r²SCAN gives Lu2S2Te in Immm a calculated band gap of 2.05 eV.
HSE gives the (1 0 0) surface plane of CuBaGe3 in I4mm (t_film = 6.8 Å) a calculated band gap of 0.00 eV.
HSE predicts that In4CuPd2 in R-3m has a calculated band gap of 0.00 eV.
HSE gives a (110) film of Ca5ZnIn4 (about 8 Å thick, with Cd for the outermost In) a calculated band gap of 0.00 eV.
M05 gives Ga2SiGeO6 in P31m a calculated band gap of 5.59 eV.
HSE predicts that the (1 1 0) surface plane of ZnNaK2F6 in Fm-3m (t_film = 11.7 Å) has a calculated band gap of 0.00 eV.
N12-SX predicts that a (110) film of RhPdZnGa (about 8 Å thick) has a calculated band gap of 0.00 eV.
HSE gives the (1 0 0) surface plane of AlNiTi2 in I4/mmm (t_film = 10.3 Å) a calculated band gap of 0.00 eV.